First-principles data

Co2FeHf3 in P-3m1, neutral Hf_Fe, 36-atom cell, μ_i = μ_i(pure element); PET-OMat-S (machine-learned potential); defect formation energy: 2.59 eV